Computed values

[r2SCAN] Cu5AsSe6 [C2/m], neutral Se vacancy (VSe) (site 2 of 2), 36-atom simulation cell: average outward relaxation of the first-neighbor shell around the defect = 0.042 Å, maximum host-atom displacement = 0.592 Å
[r2SCAN] Mg2YPd4Zn [R-3m], neutral Zn vacancy (VZn), 32-atom simulation cell: average outward relaxation of the first-neighbor shell around the defect = -0.006 Å, maximum host-atom displacement = 0.157 Å
[HSE06] Hf3GeO8 [P2/m], neutral Hf vacancy (VHf) (site 1 of 2), 24-atom simulation cell: average outward relaxation of the first-neighbor shell around the defect = 0.150 Å, maximum host-atom displacement = 0.369 Å
[r2SCAN] Ni3Au3InSn5 [P3m1], neutral Au vacancy (VAu) (site 2 of 3), 36-atom simulation cell: average outward relaxation of the first-neighbor shell around the defect = -0.083 Å, maximum host-atom displacement = 0.109 Å
[r2SCAN] Zr4AuIn3 [P4/mmm], neutral Au on the In site (AuIn) (site 1 of 2), 32-atom simulation cell: average outward relaxation of the first-neighbor shell around the defect = -0.030 Å, maximum host-atom displacement = 0.051 Å
[r2SCAN] TaMo2CN2 [P-6m2], neutral Ta vacancy (VTa), 24-atom simulation cell: average outward relaxation of the first-neighbor shell around the defect = 0.071 Å, maximum host-atom displacement = 0.074 Å
[r2SCAN] Mg2Cu3Zn [P63/mmc], neutral Zn on the Cu site (ZnCu), 36-atom simulation cell: average outward relaxation of the first-neighbor shell around the defect = 0.022 Å, maximum host-atom displacement = 0.036 Å
[r2SCAN] CdHg3Te4 [P-4m2], neutral Te vacancy (VTe) (next to 2 Cd and 2 Hg), 32-atom simulation cell: average outward relaxation of the first-neighbor shell around the defect = -0.190 Å, maximum host-atom displacement = 0.950 Å
[r2SCAN] HfPtPd2Te8 [P3m1], neutral Te vacancy (VTe) (site 1 of 8), 36-atom simulation cell: average outward relaxation of the first-neighbor shell around the defect = 0.028 Å, maximum host-atom displacement = 0.154 Å
[r2SCAN] Ga5Al2P7 [Cm], neutral P on the Al site (PAl) (site 1 of 2), 42-atom simulation cell: average outward relaxation of the first-neighbor shell around the defect = 0.048 Å, maximum host-atom displacement = 0.242 Å
[r2SCAN] TiCo2Pt [P4/mmm], neutral Pt vacancy (VPt), 32-atom simulation cell: average outward relaxation of the first-neighbor shell around the defect = -0.062 Å, maximum host-atom displacement = 0.073 Å
[r2SCAN] BaCoO2 [P3121], neutral Co vacancy (VCo), 36-atom simulation cell: average outward relaxation of the first-neighbor shell around the defect = 0.286 Å, maximum host-atom displacement = 0.470 Å
[r2SCAN] ZrWN2 [P-6m2], neutral W on the Zr site (WZr), 32-atom simulation cell: average outward relaxation of the first-neighbor shell around the defect = -0.090 Å, maximum host-atom displacement = 0.321 Å
[PBEsol] NpPt3 [P63/mmc], neutral Np vacancy (site 1 of 2), 32-atom cell: average outward relaxation of the first-neighbor shell around the defect = -0.035 Å, maximum host-atom displacement = 0.133 Å
[r2SCAN] ScTiO [P4/nmm], neutral Sc vacancy, 24-atom cell: average outward relaxation of the first-neighbor shell around the defect = 0.116 Å, maximum host-atom displacement = 0.199 Å
[r2SCAN] In2Ga5As5Sb2 [Cm], neutral Ga vacancy (VGa) (site 5 of 5), 42-atom simulation cell: average outward relaxation of the first-neighbor shell around the defect = -0.356 Å, maximum host-atom displacement = 0.376 Å